{"formula": "a vacancy of O at the 180° domain wall on (110) in polar orthorhombic (Pca21) HfO2", "case": "with the tetragonal pattern reversed and the polar layers in register, charge +2, defect at (0.25, 0.75, 0.25) of the non-polar parent's cell, 3-fold O site, one defect per 73 Å² of wall, wall moving with oxygen crossing the cation plane", "xc": "PBEsol on r²SCAN+rVV10 geometries", "remark": "not checked against measurements; depends on the cell's width; uncorrected for its images' field, which can attract the wall", "Ea for the wall step through the defect, easier direction [eV]": 0.268, "migration barrier for the domain-wall step through the defect, harder direction [eV]": 1.183, "Ea for domain-wall motion past the defect (overall, easy direction) [eV]": 1.141, "maximum cumulative energy rise as the domain wall passes the defect, harder direction [eV]": 1.183}
{"formula": "transition state for the gas-phase addition reaction OsO₄ + SiH₄ → OsH(O)₃(SiH₃O)", "case": "singlet pathway", "xc": "ωB97X-D3(BJ)", "abs(ν_imag) [cm^-1]": 426, "length of the additional Os-Si bond between the two reactants [Å]": 2.87, "Os-Si Mayer bond order (extra bond between the reactants)": 0.21, "Hirshfeld charge of the first reactant fragment [e]": 0.01}
{"formula": "dissociative electron ionisation of an isolated SbH₂(SH) molecule into SbH₂⁺, neutral SH and 2 outgoing electrons", "xc": "ωB97M-V//ωB97X-D3(BJ)", "remark": "not checked against measurements", "Eth (thermochemical, 0 K) [eV]": 11.12}
{"formula": "polar orthorhombic (Pca21) HfO2 with Nb on 12.5% of the cation sites and N on 6.25% of the anion sites", "case": "stress-free, one quasi-random Hf28Nb4O60N4 cell", "xc": "DFT (LDA)", "remark": "not checked against measurements", "average ion-clamped dielectric constant ε∞": 5.68}
{"formula": "t-ZrO₂ (100) slab in vacuum (P42/nmc, 8 cation layers)", "case": "hkl in the 3.6 × 3.6 × 5.2 Å cell setting, 5 H₂O/37 Å² adsorbed on each face", "xc": "PBEsol on r²SCAN+rVV10 geometries", "remark": "the same calculation in r2SCAN+rVV10 missed its lab check", "E_surf (mean of both faces, relative to the crystal and free H2O at 0 K) [J/m²]": -0.88}
{"formula": "B4 zinc(II) oxide", "case": "vacancy-H pair (V(Zn)–Hᵢ), charge +1, spin 1, about Cs symmetry, nucleus: Zn with 4 O at 1.94 to 2.02 Å, 2.02 Å from the atom with the most spin, mean of 2 alike", "xc": "hybrid DFT (HSE06)", "remark": "the isotropic part lacks core polarization", "isotropic hyperfine coupling constant of ⁶⁷Zn [MHz]": -9.65, "axial component (A∥ − A_iso)/2 of the ⁶⁷Zn hyperfine tensor [MHz]": 1.18}
{"formula": "β-Si₃N₄(0001) with NH₂ and NH coverages of 6.0 and 6.0 nm⁻²", "case": "band of the N-H stretch of hydrogen-bonded NH2 bonded to two Si (the lower in wavenumber of 2 such; one mode per cell) at the reacting site before the step N-MoCl4* + NH3 → N-MoCl3(NH2)* + HCl (earlier: MoCl5 binds at N-H and loses Cl as HCl; one surface proton had also moved), in-plane cell area of 1.5 nm²", "xc": "DFT-PBEsol", "remark": "not checked against measurements", "surface-normal component of the infrared intensity per cell [km/mol]": 15}
{"formula": "gaseous RhMe(CO)2", "case": "name: dicarbonyl(methyl)rhodium", "xc": "r²SCAN-D4//ωB97X-D3(BJ)", "remark": "not checked against measurements", "IP_vert [eV]": 8.48, "AIE [eV]": 8.08, "E(neutral) − E(anion) with both at the neutral equilibrium geometry [eV]": 1.05, "adiabatic electron affinity (AEA) [eV]": 1.49, "first VDE of the corresponding monoanion [eV]": 1.86}
{"formula": "gas-phase reaction Si(CH3)3(OCH3) + Si(OCH3)(OSiH3)3 → Si(CH3)3(OSi(OSiH3)3) + CH3OCH3", "case": "second reactant: a molecular model of a methoxy group; surface modeled: silica", "xc": "ωB97X-D3(BJ)", "length of the first reactant's silicon–oxygen bond undergoing reaction [Å]": 1.66, "Si–O Mayer bond order in the first reactant (reacting bond)": 1.12, "first reactant's Hirshfeld charge on silicon [e]": 0.43, "d(C–O) of the reacting bond in the second reactant [Å]": 1.42, "MBO of the reacting C–O bond in reactant 2": 0.87, "Hirshfeld atomic charge q(C) in the second reactant [e]": -0.02}
{"formula": "bare W(110)", "case": "reaction Ru(tmm)(CO)3 → C7H5O3Ru* + H* (by C-H scission; Ru(tmm)(CO)3 = tricarbonyl(trimethylenemethane)ruthenium) at a full inhibitor layer of butanethiol (bound by BuSH → C4H9* + S* + ½ H2; 2.7 per nm²), 1.48 nm² cell", "xc": "r²SCAN+rVV10", "remark": "an unconfirmed saddle; the inhibitors move aside, over an unknown barrier", "interatomic distance between the reacting carbon and hydrogen atoms at the transition state [Å]": 1.46, "interatomic distance between the reacting hydrogen and tungsten atoms at the transition state [Å]": 1.85, "interatomic distance between the reacting carbon and tungsten atoms at the transition state [Å]": 2.17}
{"formula": "low-density a-InGaZnO₄ model with ρ = 5.53 g·cm⁻³", "case": "O atom (bonded to 2 In and 1 Zn; 3.57 Å from the defect) at an O vacancy holding two H (charge +2; as one H on metal and a hydroxyl; the missing O was bonded to 1 In and 2 Ga; nearest metals Ga at 1.7 Å, In at 2.2 Å, Ga at 2.5 Å, Zn at 3.0 Å and Ga at 3.5 Å)", "xc": "DFT (r2SCAN)", "remark": "not checked against measurements; a learned potential made the glass; without the cell's charged background, about 0.2 eV higher per unit of positive charge; with the core hole its sign may differ", "initial-state oxygen 1s core-electron binding energy minus its mean value in the film without defects [eV]": -0.17, "initial-state ΔBE(O 1s) vs. the same atom without the defect [eV]": -0.01}
{"formula": "Si₀.₅Ge₀.₅(100)(2×1) with one H at each end of every dimer, after taking up 0.8 × 10¹⁴ HCl/cm²", "case": "recoil ejection of Cl from the surface, outermost Cl coordinated to 1 Si of the surface, one run after a 4.99 eV kick straight out along the normal, lateral cell area 1.22 nm², 0 K", "xc": "r²SCAN molecular dynamics", "force on Cl at 10.19 fs (positive back toward the surface) [eV/Å]": 2.48, "force on Cl at 22.48 fs (positive back toward the surface) [eV/Å]": 2.22, "force on Cl at 35.68 fs (positive back toward the surface) [eV/Å]": 1.79, "force on Cl at 53.28 fs (positive back toward the surface) [eV/Å]": 1.11, "force on Cl at 77.48 fs (positive back toward the surface) [eV/Å]": 0.42}
{"formula": "a-In–Ga–Zn–O with cation ratio In:Ga:Zn = 1:1:2", "case": "Zn atom (bonded to 4 O and 1 H; to 4 O without the defect; 1.68 Å from the defect) at interstitial H (charge -1; as H on metal; nearest metals Zn at 1.7 Å, Zn at 1.7 Å, Ga at 2.5 Å, Zn at 3.0 Å and Ga at 3.2 Å)", "xc": "DFT (r2SCAN)", "remark": "not checked against measurements; a learned potential made the glass; usually not the lowest form at this charge; without the cell's charged background, about 0.2 eV higher per unit of positive charge; with the core hole its sign may differ", "initial-state zinc 1s core-electron binding energy minus its mean value in the film without defects [eV]": 0.25, "initial-state ΔBE(Zn 1s) vs. the same atom without the defect [eV]": 0.13}
{"formula": "Pt₂Al", "sg": "Pmma, No. 51", "case": "r2SCAN-relaxed structure, b < c < a", "xc": "r²SCAN + spin-orbit coupling", "vF (Fermi-surface average) [×10⁵ m/s]": 2.86}
{"formula": "gaseous Co(NMe2)", "case": "name: (dimethylamido)cobalt", "xc": "ωB97M-V//ωB97X-D3(BJ)", "remark": "not checked against measurements", "first VDE of the corresponding monoanion [eV]": 1.34}
{"formula": "2H-aluminum nitride", "case": "Si dopant on an Al site (Si(Al)), charge -1, atom: N with 1 Si at 1.80 Å and 3 Al at 1.86 to 1.98 Å, 1.8 Å from the defect", "xc": "r²SCAN ΔSCF", "remark": "such values missed their lab check", "N 1s XPS chemical shift relative to the defect-free host [eV]": -0.61, "N 1s initial-state CLS vs. defect-free bulk [eV]": -0.35, "final-state contribution to the N 1s core-level shift relative to the perfect crystal [eV]": -0.26}
{"formula": "a free-standing (101) film of 8 cation layers cut from polar orthorhombic (Pca21) Hf0.5Zr0.5O2", "case": "polar axis c, Hf and Zr in alternate planes, 1×2 cell, with 1 × (OH⁻ added on the positive face and H⁺ added on the negative face) per 74 Å² cell", "xc": "r²SCAN+rVV10", "remark": "not checked against measurements", "cation interlayer relaxation Δd_1,2 vs. bulk (counted from the P+ surface) [%]": -16.1, "cation interlayer relaxation Δd_2,3 vs. bulk (counted from the P+ surface) [%]": 7.3, "cation interlayer relaxation Δd_3,4 vs. bulk (counted from the P+ surface) [%]": -0.4, "cation interlayer relaxation Δd_4,5 vs. bulk (counted from the P+ surface) [%]": 0.6, "cation interlayer relaxation Δd_5,6 vs. bulk (counted from the P+ surface) [%]": -0.7, "cation interlayer relaxation Δd_6,7 vs. bulk (counted from the P+ surface) [%]": 6.2}
{"formula": "bimolecular gas-phase exchange BCl₃ + BH₃ → BHCl₂ + BH₂Cl", "xc": "ωB97M-V//ωB97X-D3(BJ)", "remark": "not checked against measurements", "H(TS) − ΣH(isolated starting reactants) at 298 K for step 1 of 2 on the singlet path [kJ mol⁻¹]": -7.8}
{"formula": "adlayer of EtCp on Si-terminated IrSi(011) (axes b < a < c)", "case": "in-plane cell area 1.57 nm²", "xc": "RPBE//rev-vdW-DF2", "remark": "not checked against measurements", "integral formation energy per adsorbate at 5.1 nm⁻², CH₄(g)/H₂(g) references [eV]": 8.78}
{"formula": "gas-phase reaction HfMe4 + H2S → HfMe3(SH) + CH4", "xc": "transition-state theory on ωB97M-V//PBE0-D3(BJ)", "remark": "not checked against measurements; the barrier from the reactants' complex may be much higher", "base-10 logarithm of the per-molecule reaction rate in s⁻¹ at 200 °C and p(co-reactant) = 100 Pa": -0.3, "base-10 logarithm of the per-molecule reaction rate in s⁻¹ at 300 °C and p(co-reactant) = 100 Pa": 0.3, "base-10 logarithm of the per-molecule reaction rate in s⁻¹ at 400 °C and p(co-reactant) = 100 Pa": 0.8}
{"formula": "bcc W(110) / 7 atomic planes of N-terminated rock-salt TiN(111) / hcp Ru(0001) junction", "case": "written from the bottom layer up, lattice-matched with 10:9:12 surface cells, strains up to 3.1%, close-packed rows misoriented by 0° at the lower interface and 29° at the upper", "xc": "r²SCAN + Landauer transport", "remark": "this method missed its lab check on sharp joins of pure metals; an idealized interface", "RA product [fΩ m²]": 2.60, "average electron reflection coefficient, incident from the bottom W [%]": 63.8, "mean electron reflection probability for incidence from the upper Ru [%]": 83.5, "conductance per area from the Landauer formula [×10¹⁵ S/m²]": 0.2827}
{"formula": "gas-phase dissociative ionization e⁻ + InEt2Cl → InEt2⁺ + Cl + 2 e⁻", "xc": "B2GP-PLYP-D3(BJ)//ωB97X-D3(BJ)", "remark": "not checked against measurements", "Eth (thermochemical, 0 K) [eV]": 9.94}
{"formula": "a-In–Ga–Zn–O with cation ratio In:Ga:Zn = 2:1:2", "case": "O atom (of a hydroxyl; neighbours Zn at 1.93 Å (which has 4 O), Zn at 2.07 Å (4 O), In at 2.43 Å (5 O); H at 0.979 Å; 0.98 Å from the defect) at interstitial H (charge +1; as a hydroxyl; nearest metals Zn at 2.4 Å, Zn at 2.5 Å, In at 2.8 Å, Ga at 3.0 Å and In at 3.1 Å)", "xc": "r²SCAN with half a core hole", "remark": "such values missed their lab check; a learned potential made the glass", "change in oxygen K-edge X-ray absorption onset energy from that of the same atom without the defect [eV]": 2.16, "O K-edge absorption centroid shift relative to the same atom without the defect [eV]": 1.21}
{"formula": "w-Al₀.₆₇Sc₀.₃₃N(0001) capacitor (Pt(111) electrodes, shorted, V = 0)", "case": "8 cation planes thick, ordered alloy with zigzag chains of the rarer cation, fcc Pt strained to fit the film, abrupt single-domain model, with Al in place of all the outermost cations at its top interface, polarized toward the top interface, at the interface that the polarization points away from", "xc": "r²SCAN+rVV10", "remark": "not checked against measurements", "areal number density of film N to electrode Pt contacts [per nm²]": 10.9, "closest N(film)···Pt(electrode) contact [Å]": 2.09, "mean contact distance d(N_film–Pt_electrode) [Å]": 2.12, "areal number density of film Sc to electrode Pt contacts [per nm²]": 14.5, "closest Sc(film)···Pt(electrode) contact [Å]": 2.66, "mean contact distance d(Sc_film–Pt_electrode) [Å]": 3.32}
{"formula": "elementary step CH₂CHCCH₂O* + O* → CHCHCCH₂O* + OH* on Ru(101̄1)", "xc": "RPBE//rev-vdW-DF2", "ΔE‡ from the separately adsorbed reactants [eV]": 1.30}
{"formula": "antipolar o-ZrO₂ (Pbca) with 6.25% Gd cation substitution compensated by 1.56% vacancies on the O sublattice", "case": "-1% biaxial strain relative to the polar phase's (111) plane, lowest-energy orientation for this phase, one Zr₃₀Gd₂O₆₃ SQS cell", "xc": "r²SCAN+rVV10", "volume per cation site [Å³]": 33.77, "in-plane film stress, averaged over the two in-plane directions (tensile > 0) [GPa]": -3.3}
{"formula": "Ni5Ga3", "sg": "Cmmm", "case": "with the a axis shorter than b", "xc": "hybrid DFT (HSE06)", "remark": "not checked against measurements; this method has a lower state, which isn't used", "spin-summed Fermi surface area [Å⁻²]": 23.5, "vF (Fermi-surface average) [×10⁵ m/s]": 6.07, "DOS at EF [states/(eV atom)]": 0.319}
{"formula": "SiH₂Cl₂–TiSi₂(131) adsorption system (Strukturbericht C54 substrate, Si/Ti termination, Miller indices in the a < b < c setting)", "xc": "optB88-vdW//rev-vdW-DF2", "remark": "the same calculation in rev-vdW-DF2 missed its lab check; some starts fell apart, so it may be short-lived", "ΔE_ads (negative for stable adsorption) [eV]": -1.58, "formation energy E_f with respect to gaseous HCl, SiH₄ and H₂ [eV]": -3.23}
{"formula": "ZrReSi", "sg": "P6̄2m, No. 189", "case": "r2SCAN-relaxed structure", "xc": "r²SCAN + spin-orbit coupling", "vF (Fermi-surface average) [×10⁵ m/s]": 3.50}
{"formula": "gaseous CrF4", "xc": "r²SCAN-D4//PBE0-D3(BJ)", "spin-state splitting EBS-singlet − E_triplet [kJ mol⁻¹]": 68.5}
{"formula": "wurtzite GaN", "sg": "P63mc", "case": "Fe on Ga's site next to interstitial H, charge 0, spin 2, about Cs symmetry, nucleus: Ga with 4 N at 1.93 to 1.95 Å, 3.24 Å from the atom with the most spin, mean of 2 alike", "xc": "PBEsol on HSE06 geometries", "e²qQ/h for ⁶⁹Ga [MHz]": -3.00, "∫(ρ↑ − ρ↓) dV over the atom's Voronoi cell [electrons]": 0.013}
{"formula": "gaseous AsS2", "case": "name: arsenic disulfide", "xc": "ωB97M-V without VV10//ωB97X-D3(BJ)", "remark": "not checked against measurements", "static electronic polarizability (αxx + αyy + αzz)/3 [Å³]": 12.0}